Simulation summary

| compound | case | functional | remark | result |
|---|---|---|---|---|
| V_N–OH complex near the Si3N4/Si(001) interface | in the silicon, 0.1 Å away from interface 1 | HISS | one site in one model; the passivant doesn't stay bonded at the defect; the same calculation in HSE06 missed its lab check | (+2/0) charge transition level above the Si VBM 0.01 eV |
| interstitial O near the interface of HfO2/SiO2 on Si(110) | 0.0 Å into the amorphous SiO2 film, measured from interface 1 (top (110) surface of Si in contact with SiO2), bonds to Si: 2 at charge +2, 2 at charge 0 | HISS | one site in one model; one charge is only metastable; its rebonding leaves an atom further out short of a bond; a charge may be bound only by the small cell; the same calculation in HSE06 missed its lab check | (+2/0) charge transition level above the Si VBM -0.54 eV |
| interstitial Si near the interface of SiO2 on Si(001) (model 3) | located 4.2 Å inside the amorphous SiO2 layer from interface 1, coordinated by 4 O at charge +2 and by 3 O + 1 Si at charge 0 | HISS | one site in one model; one charge is only metastable; the defect moves or rebonds away from this site; the same calculation in HSE06 missed its lab check | (+2/+1) charge transition level above the Si VBM -0.60 eV |
| O vacancy near the interface of a Hf0.5Zr0.5O2 and SiO2 bilayer on Si(001), Hf0.5Zr0.5O2 outermost | interface 4 (bottom Si(001) face against a-SiO2), d = 2.2 Å into the SiO2, site bonded to 2 Si atoms | HSE06 hybrid DFT | one site in one model; one charge is only metastable; this method missed its lab check | (+1/0) charge transition level above the Si VBM -0.39 eV; depth of the (+1/0) transition level below the Si conduction band edge 1.52 eV; defect level (+1/0) above EV of a-Hf0.5Zr0.5O2 2.90 eV; energy from the +1/0 transition level up to the amorphous Hf0.5Zr0.5O2 CBM 2.41 eV; defect level (+1/0) above EV of a-SiO2 3.41 eV; energy from the +1/0 transition level up to the amorphous SiO2 CBM 4.06 eV |